PET-OMAD-S (machine-learned potential) run on ordered AlP0.5Sb0.5 (No. 160) finished: lowest optical-branch frequency at the BZ center (negative for an imaginary mode) = 70.78 cm-1
PET-OMat-S (machine-learned potential) run on CrNaSe2 (No. 166), sheared by +3% between the [0001] and [1-100] axes finished: lowest optical-branch frequency at the BZ center (negative for an imaginary mode) = 102.6 cm-1